* Sc3AlN4 [#44]: GGA-PBEsol Sc–neighbour distance averaged over the 4 closest atoms 2.120 Å